Simulation summary

We ran DFT-r2SCAN on Mg5Pd [P4/mmm, No. 123] and found that its ħω_p (intraband, unscreened) is 6.66 eV, its minimum Drude plasma frequency over polarization directions is 6.56 eV, its energy of the lowest plasmon mode is 10.51 eV, its −ε_1/ε_2 at 633 nm is 2.2, its total solar absorptance of an opaque surface is 16 % and its visible light transmittance of a 10 nm film is 25 %.
When FeNi2Rh5 [I4/mmm, No. 139] is calculated with DFT-r2SCAN, the ħω_p (intraband, unscreened) is 5.20 eV, the minimum Drude plasma frequency over polarization directions is 4.81 eV, the energy of the lowest plasmon mode is 8.75 eV, the −ε_1/ε_2 at 633 nm is 0.68, the total solar absorptance of an opaque surface is 24 % and the visible light transmittance of a 10 nm film is 12 %.
We ran DFT-r2SCAN on ScCo6Ge4Si2 [P6/mmm, No. 191] and found that its ħω_p (intraband, unscreened) is 3.44 eV, its minimum Drude plasma frequency over polarization directions is 2.01 eV, its energy of the lowest plasmon mode is 19.92 eV, its total solar absorptance of an opaque surface is 47 %, its visible light transmittance of a 10 nm film is 35 % and its width of the hyperbolic frequency range is 0.24 eV.
We ran DFT-r2SCAN on Y12Pd6In [Im-3, No. 204] and found that its ħω_p (intraband, unscreened) is 1.32 eV, its energy of the lowest plasmon mode is 11.91 eV, its −ε_1/ε_2 at 633 nm is 0.17, its total solar absorptance of an opaque surface is 43 %, its visible light transmittance of a 10 nm film is 29 % and its absorptive part ε_2 of the interband dielectric function averaged from 800 to 2500 nm is 39.